LaIr$_{3}$GeSi [P6/mmm, no. 191] by GGA-PBEsol => lattice parameter along the a axis 5.603 Å, lattice constant c 7.503 Å, mass per unit volume 13.29 g/cm³, mean distance to the closest neighbouring atom 2.579 Å, smallest first-neighbour distance of lanthanum 3.235 Å, distance from La to its farthest first-shell neighbor 3.752 Å
ordered Sn$_{0.125}$Ge$_{0.75}$Si$_{0.125}$ [R3m, no. 160], biaxial ε$_{∥}$ = -1%, (11-20) plane by GGA-PBEsol => lattice parameter along the a axis 4.048 Å, lattice constant c 39.48 Å, mass per unit volume 5.141 g/cm³, mean distance to the closest neighbouring atom 2.439 Å, smallest first-neighbour distance of tin 2.522 Å, distance from Sn to its farthest first-shell neighbor 2.622 Å
Rh$_{5}$B$_{4}$ [P6$_{3}$/mmc, no. 194], -1% strain applied along the [11-20] axis by r²SCAN => lattice parameter along the a axis 3.317 Å, lattice constant c 20.46 Å, mass per unit volume 9.559 g/cm³, mean distance to the closest neighbouring atom 2.117 Å, smallest first-neighbour distance of rhodium 2.064 Å, distance from Rh to its farthest first-shell neighbor 2.304 Å; vs experiment: unstrained Rh5B4 (hexagonal, P63/mmc): a = 3.306, c = 20.394 Å, density 9.6 g/cm³ (theoretical density from lattice)
GaAlAsSb [P3m1, no. 156], biaxial ε$_{∥}$ = -0.8%, (0001) plane by GGA-PBE => lattice parameter along the a axis 4.177 Å, lattice constant c 6.973 Å, mass per unit volume 4.625 g/cm³, mean distance to the closest neighbouring atom 2.536 Å, smallest first-neighbour distance of aluminum 2.529 Å, distance from Al to its farthest first-shell neighbor 2.701 Å